DFT results

| Crystal | Symmetry | Method | Result |
|---|---|---|---|
| CoAu5 | P4/mmm | DFT (r2SCAN) | lowest zone-center optical phonon frequency (negative if imaginary) 34.82 cm-1 |
| SrTeO4 | C2/c | N12 | lowest zone-center optical phonon frequency (negative if imaginary) 71.99 cm-1; average electronic part of the relative permittivity 3.605; n_∞ (orientational average) 1.899 |
| Ba6NiCu | P-31c | DFT (PBEsol) | lowest zone-center optical phonon frequency (negative if imaginary) 26.42 cm-1 |
| Fe5Co2 | R-3m | MACE-MPA-0 (machine-learned potential) | lowest zone-center optical phonon frequency (negative if imaginary) 173.7 cm-1 |
| Sr4Ca3Au2 | C2/m | AM05 | lowest zone-center optical phonon frequency (negative if imaginary) 41.02 cm-1 |
| Ca2Mg6Y | P6/mmm | PET-OMat-S (machine-learned potential) | lowest zone-center optical phonon frequency (negative if imaginary) 87.98 cm-1 |
| Cs4BeP2 | R-3m | PET-MAD-S 1.6 (machine-learned potential) | lowest zone-center optical phonon frequency (negative if imaginary) 33.47 cm-1 |
| Sc2Ni3Si | P63/mmc | DFT (PBEsol) | lowest zone-center optical phonon frequency (negative if imaginary) 114.6 cm-1 |
| Cd2HgSeTe2 | Cmc21 | PET-OMat-S (machine-learned potential) | lowest zone-center optical phonon frequency (negative if imaginary) 24.81 cm-1 |
| Co3CuAl4 | P4/mmm | DFT (PBEsol) | lowest zone-center optical phonon frequency (negative if imaginary) 118.5 cm-1 |
| Ti3Cu4Si2 | P-62m | DFT (PBEsol) | lowest zone-center optical phonon frequency (negative if imaginary) 135.0 cm-1 |
| CaRuRhAs2 | I-4m2 | DFT (PBEsol) | lowest zone-center optical phonon frequency (negative if imaginary) 127.6 cm-1 |